Calculated properties

With r2SCAN on HSE06 geometries, we obtain for the N_O–F_O complex in bixbyite In2O3 (Ia-3) (charge +1, spin 1/2, about C1 symmetry, nucleus: In with 5 O at 2.09 to 2.21 Å and 1 N at 2.54 Å, 2.54 Å from the atom with the most spin) a local spin population from Voronoi analysis of 0.012 electrons.